- (100)-oriented Si₀.₅Ge₀.₅ in the 2×1 dimer reconstruction with one chemisorbed Cl at every dimer atom, reacted AlMe2Cl (split into CH3AlCl2 (with Cl from the slab, on Cl) and CH3 (on Si)), coverage 0.82 × 10¹⁴ cm⁻²: r2SCAN on r2SCAN+rVV10 geometries (remark: one random arrangement of the alloy; other products may be lower) shift of the vacuum level by the adsorbate (relative to the adsorbate-free surface) 0.08 eV
- methyl-terminated OSG (SiCOH) with Me/Si = 1.0 (Si₂₂C₂₂O₃₃H₆₆ cell), one Kr atom, at the bottleneck in one periodic cell, closest contact 2.78 Å between Kr of the gas and H of the glass, opening centred 1.68 Å from the nearest atom of the undisturbed structure: r2SCAN+rVV10 (remark: not checked against measurements; the glass is a bond-switching model; what the saddle joins is unconfirmed; the top is approximate, as no saddle converged) barrier to permeation (highest point of the easiest path through the glass, relative to the free gas) 0.32 eV, barrier to diffusion (highest point of the easiest path through the glass, relative to the lowest site) 0.57 eV, zero-point correction to the barrier to permeation 0.01 eV
- carborundum in F4̄3m, No. 216, Sc on Si's site at the Si core of the Lomer edge dislocation, Burgers vector 1/2⟨110⟩, line along ⟨110⟩, glide plane (001), core structure: 5/7 ring, one defect per 12.3 Å of line: r2SCAN meta-GGA (remark: this method missed its lab check in Si; the crystal between the cell's cores is strongly sheared) binding energy to the dislocation (positive if they attract, charge -1) 2.20 eV, binding energy to the dislocation (positive if they attract, charge 0) 2.23 eV
- amorphous Ga-Zn oxide (Ga:Zn = 5:1), O atom (neighbours Ga at 1.83 Å (which has 5 O), Ga at 1.84 Å (4 O), Zn at 2.01 Å (5 O)), defect-free, quenched sample 8, 1 eV broadening, energy scale calibrated to ZnO's measured peak: r2SCAN with a full core hole (remark: not checked against measurements; a learned potential made the glass) peak cross-section of the O K-edge absorption (1st of 3 peaks) 0.94 Mb, peak cross-section of the O K-edge absorption (2nd of 3 peaks) 1.01 Mb, peak cross-section of the O K-edge absorption (3rd of 3 peaks) 0.35 Mb
- monoclinic HfO2 in P21/c, P on O's site, threefold O site, charge +1, P relaxed off the site, like an interstitial beside a vacancy, no free-carrier scattering, 1e20 defects/cm³, averaged over directions: PBEsol (partly with r2SCAN force constants) + T-matrix and Boltzmann transport (remark: the same calculation in r2SCAN missed its lab check on dopants that give free carriers; the defect's scattering is probably a little low; the host's anharmonic force constants fit less well than usual) lattice thermal conductivity at 200 K 14.2 W/(m K), lattice thermal conductivity at 400 K 7.75 W/(m K), lattice thermal conductivity at 600 K 5.54 W/(m K)
- monoclinic ZrO2 in P21/c, Y on Zr's site next to a vacancy of O, charge -1, on the O site with 3 Zr at 2.05 to 2.16 Å, atom: O with 2 Zr at 2.00 to 2.11 Å and 1 Y at 2.16 Å, 2.2 Å from the defect: r2SCAN meta-GGA (remark: the vacancy's electrons may be shared out unevenly) Bader charge of O (ground state) -1.33 e, change in the Bader charge of O (from the perfect crystal) -0.03 e
- pristine anatase TiO₂(101), etch step *OH + *OH → *O + H2O(g) (H2O forming from OH and a neighbouring OH; once the site has reacted with 2 HBr), in-plane cell area of 1.16 nm²: RPBE//r2SCAN+rVV10 (remark: not checked against measurements; the initial surface may have a lower form) activation barrier 0.85 eV, reverse barrier (from the adsorbed products) 0.47 eV
- Se-doped AlN (P63mc, 6.25% of N sites substituted, 3.0×10²¹ cm⁻³), regularly spaced neutral dopants, constrained to the pristine r2SCAN cell, no SO coupling: HSE06 on r2SCAN geometries (remark: not checked against measurements; the structure may be peculiar to so small a cell) mean energy of the minority-spin Se p level in the valence band (above the valence band edge) -0.280 eV, bottom of the minority-spin Se p level in the valence band (above the valence band edge) -0.49 eV, top of the minority-spin Se p level in the valence band (above the valence band edge) -0.15 eV, filling of the minority-spin Se p level in the valence band 100 %, share on Se of the minority-spin Se p level in the valence band 29 %
- Ni2Si in Pnma, P migration by the interstitial mechanism, at rest P takes a site of Si and pushes that atom out, in the fastest direction, along [010], under 1 bar each of PH3 and H2, as if the solution stayed dilute and no compound formed: PBEsol + harmonic transition-state theory on rescaled r2SCAN geometries and vibrations (remark: not checked against measurements; the lowest interstitial has a host atom off its site, which may take a high barrier to reach; in the undisturbed crystal it would dissolve less, bind to vacancies more strongly and perhaps move faster; the small cell strains the saddle, raising its energy; reaching this path from the most stable site may cost more) log10 of the permeability in atoms/(m s) (100 °C) -29.5, log10 of the permeability in atoms/(m s) (400 °C) -6.1, log10 of the permeability in atoms/(m s) (800 °C) 4.9
- a-InGaZnO₄, O atom (bonded to 2 Ga and 2 Zn; 2.43 Å from the defect) at an O vacancy holding one H (charge -1; as H on metal; the missing O was bonded to 2 Ga and 1 Zn; nearest metals Ga at 1.4 Å, Zn at 1.9 Å, Ga at 2.3 Å, Ga at 3.0 Å and Zn at 3.4 Å): r2SCAN meta-GGA (remark: such values missed their lab check; a learned potential made the glass; it may ionize in a larger cell; metals trap two of the electrons, and in HSE06 such forms are almost never as stable as charge +1) quadrupole coupling C_Q of ¹⁷O 2.10 MHz, field-gradient asymmetry η 0.46
- tetragonal rutile tin(IV) oxide, As-for-O substitution (As_{O}), q = +5, As displaced from the lattice site on relaxation, similar to a vacancy–interstitial complex: r2SCAN meta-GGA (remark: its structure depends on the supercell's size) distance from As to O (the 2 nearest O among the neighbors of As and of its starting site) 1.79 Å, stretching force constant between As and O (the 2 nearest O among the neighbors of As and of its starting site) 15.8 eV/Å², distance from As to O (the 3rd nearest O among the neighbors of As and of its starting site) 1.85 Å, stretching force constant between As and O (the 3rd nearest O among the neighbors of As and of its starting site) 11.4 eV/Å², distance from As to Sn (the 2 nearest Sn among the neighbors of As and of its starting site) 3.23 Å, stretching force constant between As and Sn (the 2 nearest Sn among the neighbors of As and of its starting site) 2.4 eV/Å²
- α-Al2O3 in R-3c, Se on O's site, charge +1, spin 1/2, about C2 symmetry, nucleus: O with 4 Al at 1.89 to 2.05 Å, 2.72 Å from the atom with the most spin, mean of 2 alike: HSE06 hybrid DFT (remark: this charge is never the stable one) net p spin on the atom (in its PAW sphere) 0.065 electrons
- tantalum trisulphide in C2/m, No. 12, r2SCAN-optimized geometry with lattice parameters b < c < a: PBEsol + Boltzmann transport with a constant relaxation time (remark: the same calculation in r2SCAN missed its lab check on Hall coefficients for a constant mean free path; without dispersion, so weakly bound layers or chains may lie too far apart; the mean Hall coefficient's sign depends on the scattering that is assumed; may not be converged; so anisotropic that a polycrystal's value can lie far from the mean; numerically unsure, as it hardly conducts in one direction) ordinary weak-field Hall coefficient at 295 K (negative if electron-like) (averaged over directions) 6.80 ×10⁻¹⁰ m³/C
- indium monophosphide, H interstitial defect complexed with an In vacancy (Hᵢ–V_{In}), charge -1, spin 1/2, about Cs symmetry, nucleus: In with 4 P at 2.53 to 2.59 Å, 6.41 Å from the atom with the most spin, mean of 2 alike: HSE06 hybrid DFT (remark: the isotropic part lacks core polarization) isotropic ¹¹⁵In hyperfine coupling a 31.6 MHz, axial ¹¹⁵In hyperfine coupling b (A∥ = a + 2b) 3.39 MHz
- (100)-oriented silicon with 13.5 × 10¹⁴ fluorine atoms/cm² added to its bare p(2×2) asymmetric-dimer surface, one impact of a neutral 25 eV H atom, normal incidence, aimed 0.1 Å from the highest Si atom, on a line passing 1.30 Å from F 0.8 Å above the top and 1.50 Å from F 0.6 Å above the top, slab at 0 K, depth measured below the host's highest atom, negative above it: r2SCAN molecular dynamics (remark: the pseudopotentials make the closest collision's repulsion too low; one trajectory, not a mean) kinetic energy of the projectile (at 5.7 fs) 19.11 eV, kinetic energy of the projectile (at 6.7 fs) 21.55 eV, kinetic energy of the projectile (at 7.7 fs) 21.88 eV, kinetic energy of the projectile (at 8.6 fs) 21.92 eV
- the reaction HCOOH* → CHOH* + O* on Ru(0001) precovered with 1.3 dmpd per nm², 1.59 nm² cell, dmpd: 2,4-dimethylpentadienyl: rev-vdW-DF2 (remark: this method missed its lab check on clean surfaces' barriers; an adsorbed state may be short-lived) reverse activation barrier from the separately adsorbed products 1.09 eV
- niobium disilicide in P6₂22, No. 180, Bi-for-Si substitution (Bi_{Si}), rich limits from the elemental reference phases or the onset of spontaneous vacancy formation, neglecting secondary compound phases: optB86b-vdW on r2SCAN geometries (remark: not checked against measurements) solution energy (Nb-rich, Bi from bulk Bi) 1.99 eV, solution energy (Si-rich, Bi from bulk Bi) 2.79 eV
- Langmuir–Hinshelwood step cyclo[CCCHCH(O)CHCH](a) + O(a) → cyclo[CCCHCCH(O)CH](a) + OH(a) over Ir(100): harmonic transition-state theory on RPBE//rev-vdW-DF2 log10 of the forward rate constant in s⁻¹ (200 °C, per site at unit coverages) -3.4, log10 of the forward rate constant in s⁻¹ (300 °C, per site at unit coverages) -0.6, log10 of the forward rate constant in s⁻¹ (400 °C, per site at unit coverages) 1.5, log10 of the backward rate constant in s⁻¹ (300 °C, per site at unit coverages) 7.5
- clean GaAs(110), intact adsorbed H2O2, coverage 0.74 × 10¹⁴ cm⁻²: r2SCAN on r2SCAN+rVV10 geometries (remark: at best metastable, as a reacted form is lower) shift of the vacuum level by the adsorbate (relative to the adsorbate-free surface) 0.11 eV
- interstitial O near the interface of amorphous La2O3 on amorphous SiO2, 2.0 Å into the amorphous SiO2 from interface 1, bonded to 1 La + 1 O + 1 Si at charge 0, bonded to 2 Si at charge -2: HSE06 hybrid DFT (remark: one site in one model; the defect moves or rebonds away from this site; its depth differs with its charge) net spin moment (charge state -1) 1 μB, length of the O atom's shortest bond, to Si (charge state -1) 1.667 Å, intrinsic atomic orbital (IAO) charge of the O atom (charge state -1) -0.59 e, largest Hirshfeld spin of one atom, on O (charge state -1) 0.66 μB
- reaction Ti(N(CH3)2)3Cp(g) + 2 SiH3N(CH3)2(g) → TiSi2(s) + CpH(g) + 5 CH3NCH2(g) + 5 H2(g): rev-vdW-DF2 (remark: this method missed its lab check, putting depositions too far uphill) electronic reaction energy 6.85 eV, reaction free energy with each gas at 1 bar (200 °C) 0.71 eV, reaction free energy with each gas at 1 bar (300 °C) -0.38 eV, reaction free energy with each gas at 1 bar (400 °C) -1.46 eV
- amorphous gallium zinc oxide with an atomic Ga:Zn ratio of 1:2, O atom (bonded to 3 Zn; 3.14 Å from the defect) at an O vacancy holding two H (charge 0; as two H on metals; the missing O was bonded to 1 Ga and 3 Zn; nearest metals Zn at 2.0 Å, Ga at 2.2 Å, Zn at 2.3 Å, Zn at 2.3 Å and Ga at 3.3 Å): LAK on r2SCAN geometries (remark: such values missed their lab check; a learned potential made the glass) quadrupole coupling C_Q of ¹⁷O 3.93 MHz
- cubic diamond (carbon), substitutional Ni impurity (Ni_{C}), charge +1, spin 1/2, about C2v symmetry, nucleus: C with 4 C at 1.53 to 1.55 Å, 3.84 Å from the atom with the most spin, mean of 4 alike: r2SCAN on HSE06 geometries (remark: in a test radical the isotropic part was over 25% off the all-electron value) isotropic ¹³C hyperfine coupling a 13.2 MHz, axial ¹³C hyperfine coupling b (A∥ = a + 2b) 2.25 MHz
- tetragonal germanium oxide, O vacancy complexed with an As-for-Ge substitution (V_{O}–As_{Ge}), charge 0, spin 1/2, about Cs symmetry, nucleus: Ge with 5 O at 1.87 to 1.96 Å, with the most spin: HSE06 hybrid DFT (remark: this charge is never the stable one; the isotropic part lacks core polarization) isotropic ⁷³Ge hyperfine coupling a -716 MHz, axial ⁷³Ge hyperfine coupling b (A∥ = a + 2b) -12.9 MHz
- wurtzite cadmium(II) selenide in P6₃mc, No. 186, Pd-for-Cd substitution (Pd_{Cd}): r2SCAN+rVV10 Bader charge of the Pd atom (defect charge 0) 0.32 e, Bader charge of the Pd atom (defect charge -1) 0.17 e
- amorphous indium gallium oxide with an atomic In:Ga ratio of 3:1, O atom (bonded to 2 In and 1 Ga; 2.56 Å from the defect) at interstitial H (charge -1; as H on metal; nearest metals In at 1.8 Å, In at 2.0 Å, Ga at 2.9 Å, In at 3.1 Å and In at 3.3 Å): r2SCAN meta-GGA (remark: such values missed their lab check; a learned potential made the glass; usually not the lowest form at this charge) quadrupole coupling C_Q of ¹⁷O 4.61 MHz, field-gradient asymmetry η 0.47
- V_O–Cl pair near the amorphous SiO₂/β-Ga₂O₃(2̄01) heterointerface, 1.0 Å from interface 1 on the β-Ga₂O₃ side: r2SCAN meta-GGA (remark: one site in one model; not checked against measurements) binding energy (positive if bound) relative to a free Cl atom (charge +1 before and after) 4.30 eV, binding energy (positive if bound) relative to a free Cl atom (charge 0 before and after) 2.50 eV, binding energy (positive if bound) relative to a free Cl atom (Fermi level at the VBM of β-Ga2O3) 2.63 eV, binding energy (positive if bound) relative to a free Cl atom (Fermi level at mid-gap of β-Ga2O3) 4.14 eV, binding energy (positive if bound) relative to a free Cl atom (Fermi level at the CBM of β-Ga2O3) 2.69 eV
- a-In₂O₃, In atom (with a share of the trapped electrons; neighbours O at 2.16, 2.17, 2.18 and 2.26 Å; nearest metal In at 2.92 Å; 2.58 Å from the defect) at interstitial H (charge -1; as a hydroxyl; nearest metals In at 2.6 Å, In at 2.7 Å, In at 2.7 Å, In at 2.7 Å and In at 2.9 Å): HSE06 on r2SCAN geometries (remark: such values missed their lab check, which had only other elements; a learned potential made the glass; it may ionize in a larger cell; metals trap two of the electrons, and in HSE06 such forms are almost never as stable as charge +1; the sign means little, as η is near 1) quadrupole coupling C_Q of ¹¹⁵In 181 MHz, field-gradient asymmetry η 0.97
- Si-H bond oxidation by H₂O₂ in aqueous solution (Si cluster model Si(SiH₃)₂(OH)-H), 3 additional explicit water molecules, 1 M etchant, stepwise oxidation: r2SCAN-D4/SMD//B3LYP-D4 (remark: this method missed its lab check; in ωB97M-V/SMD it lies below a neighboring minimum, so is no barrier from that side) Gibbs energy of the first transition state relative to the separated reactants (Si-O forms and H transfer, 25 °C) 55.0 kJ/mol
- intermediate in the aqueous cleavage of the Si-N bond of Si(OH)3-NHSiH3 (a cluster model of silicon nitride) by acid hydrolysis with H3O⁺, 6 further explicit waters, etchant at 1 mol/L, associative path; at this point: adduct: ωB97M-V/SMD//B3LYP-D4 Si-N Wiberg bond order (bond to the leaving group) 0.43, intrinsic atomic orbital charge on the central Si 1.86 e, intrinsic atomic orbital charge on the leaving N -0.94 e
- low-cristobalite SiO₂(101) with 4.9 single silanol groups per nm², then 1.2 HF per nm² added, recoil ejection of H2O from the surface, 0.8522 eV recoil of H₂O as a whole along the outward surface normal, no covalent bonds to the surface, H 0.12 Å below the highest atom, 1.63 nm² cell, 0 K, single trajectory: r2SCAN molecular dynamics (remark: may be off, as the trajectory didn't conserve energy well) largest displacement in the slab (as the H2O comes clear) 0.28 Å
- Hf on Zr's site in amorphous Cu50Zr50, mean over sites: r2SCAN meta-GGA (remark: this method missed its lab check; a learned potential made the glass; only 1 site gave a value; sites were chosen for an easy hop of the host's atom) activation energy of the vacancy hop relative to Zr's own (barrier difference less binding) 0.25 eV